Simulation summary

Task: estimate the r2SCAN+rVV10 result for IrLiKCl6 [#163].
Answer: basal-plane hole effective mass 6.0 m0 and m_h* along c 10 m0

Q: What does r2SCAN give for Ti3AlCa4Si4O19F [#2]?
A: The hole mass m_h at 8 degrees from [110] is 5.2 m0, the hole mass m_h at 24 degrees from [1−10] is 7.8 m0 and the m_h* (3° from c) is 25 m0.

Task: estimate the r2SCAN+rVV10 result for HgPbK2Br6 [#146].
Answer: basal-plane hole effective mass 0.81 m0 and m_h* along c 0.76 m0

Q: What does r2SCAN+U give for Al2Fe3Si3O12 [#9]?
A: The hole effective mass along a is 14 m0 and the b-axis hole mass m_h,b is 26 m0.

Task: estimate the r2SCAN+rVV10 result for C12H10Cu3I3N6 [P-1].
Answer: b-axis hole mass m_h,b 2.1 m0 and hole effective mass m_h* at 12° from the (001) normal 32 m0

Task: estimate the r2SCAN+rVV10 result for Pb3O5S [#36].
Answer: m_h* along c 1.6 m0, hole effective mass along a 20 m0 and b-axis hole mass m_h,b 20 m0

Q: What does r2SCAN give for Cd2PbK3F9 [#164]?
A: The basal-plane hole effective mass is 1.4 m0 and the m_h* along c is 1.2 m0.

Q: What does r2SCAN+U give for FeLaCaO4 [#107]?
A: The basal-plane hole effective mass is 0.61 m0.

Q: What does r2SCAN+rVV10 give for ScAg3Y2Te6 [#12]?
A: The b-axis hole mass m_h,b is 0.18 m0, the hole effective mass m_h* at 20° from the (001) normal is 0.29 m0 and the hole mass m_h at 2 degrees from [10−1] is 1.1 m0.

Q: What does r2SCAN+rVV10 give for Tl2AcPuS4 [P2/m]?
A: The valence-band hole effective mass at an angle of 9° to a is 5.4 m0, the b-axis hole mass m_h,b is 6.7 m0 and the hole effective mass m_h* at 9° from the (001) normal is 18 m0.

Q: What does r2SCAN+rVV10 give for C20H16N4O4 [#2]?
A: The effective hole mass at 14 degrees from the direction perpendicular to the a–c plane is 3.4 m0 and the m_h* (15° from c) is 20 m0.

Task: estimate the r2SCAN+U result for Co4SrBa3O12 [#6].
Answer: b-axis hole mass m_h,b 1.8 m0 and hole effective mass along a 3.9 m0

Q: What does r2SCAN give for Ru2AuO3F6 [#8]?
A: The hole effective mass along a is 1.2 m0 and the b-axis hole mass m_h,b is 2.2 m0.

Task: estimate the r2SCAN+rVV10 result for C7H6F2 [#14].
Answer: b-axis hole mass m_h,b 4.4 m0, valence-band hole effective mass at an angle of 5° to a 7.0 m0 and hole effective mass m_h* at 5° from the (001) normal 19 m0

Q: What does r2SCAN+U give for K6Co2O7 [P21/c]?
A: The m_h* (12° from c) is 10 m0 and the m* of holes at 12° from the normal to (100) is 25 m0.

Q: What does r2SCAN give for KHg3F7 [C2/m]?
A: The hole mass m_h at 5 degrees from [101] is 2.1 m0, the b-axis hole mass m_h,b is 5.0 m0 and the hole mass m_h at 8 degrees from [10−1] is 10 m0.

Q: What does r2SCAN+U+rVV10 give for CoAgNaBr4 [#82]?
A: The basal-plane hole effective mass is 3.5 m0 and the m_h* along c is 2.9 m0.

Q: What does r2SCAN give for WGd2O6 [#15]?
A: The m_h* along c is 0.97 m0.

Task: estimate the r2SCAN result for HgZrAs2O8 [#12].
Answer: b-axis hole mass m_h,b 2.1 m0, m* of holes at 9° from the normal to (100) 2.2 m0 and m_h* (9° from c) 7.3 m0

Task: estimate the r2SCAN result for NiLiN [#26].
Answer: b-axis hole mass m_h,b 0.81 m0, m_h* along c 1.4 m0 and hole effective mass along a 2.7 m0

Task: estimate the r2SCAN+U result for olivine LFP.
Answer: hole effective mass along a 25 m0

Task: estimate the r2SCAN result for Y3Na4AsS8 [#166].
Answer: basal-plane hole effective mass 0.85 m0 and m_h* along c 3.4 m0

Task: estimate the r2SCAN+rVV10 result for TcAgH2F8 [#2].
Answer: m_h* along c 1.8 m0, hole mass m_h at 13 degrees from [110] 9.8 m0 and hole mass m_h at 10 degrees from [1−10] 20 m0

Q: What does r2SCAN+rVV10 give for SnHoRbI6 [#149]?
A: The basal-plane hole effective mass is 4.8 m0 and the m_h* along c is 3.7 m0.

Q: What does r2SCAN give for Mo3ThCdO12 [#176]?
A: The basal-plane hole effective mass is 32 m0 and the m_h* along c is 7.4 m0.

Task: estimate the r2SCAN result for RbLiPbO3 [P21/m].
Answer: b-axis hole mass m_h,b 3.6 m0, hole effective mass m_h* at 9° from the (001) normal 4.2 m0 and valence-band hole effective mass at an angle of 9° to a 23 m0

Q: What does r2SCAN+rVV10 give for Sr2ThS4 [Pbam]?
A: The b-axis hole mass m_h,b is 1.4 m0, the hole effective mass along a is 2.4 m0 and the m_h* along c is 3.1 m0.

Task: estimate the r2SCAN+rVV10 result for Au2BaGeTe2S2 [#5].
Answer: m* of holes at 10° from the normal to (100) 0.53 m0, b-axis hole mass m_h,b 0.92 m0 and m_h* (10° from c) 2.8 m0

Q: What does r2SCAN give for Ba2(BO3)Br [P-3m1]?
A: The basal-plane hole effective mass is 1.3 m0.

Task: estimate the r2SCAN+rVV10 result for Rb6BrCl5 [#12].
Answer: hole mass m_h at 13 degrees from [10−1] 8.5 m0, hole mass m_h at 13 degrees from [101] 15 m0 and b-axis hole mass m_h,b 16 m0

Task: estimate the r2SCAN+rVV10 result for Pr3CBr5 [#2].
Answer: effective mass of holes at 12° to the b-axis 0.38 m0, hole effective mass m_h* at 21° from the (001) normal 2.4 m0 and m* of holes at 5° from the normal to (100) 8.9 m0

Q: What does r2SCAN+rVV10 give for CsP15 [#2]?
A: The hole mass m_h at 7 degrees from [1−10] is 1.9 m0, the m*_h (∥ [111]) is 3.6 m0 and the hole mass m_h at 12 degrees from [11−1] is 14 m0.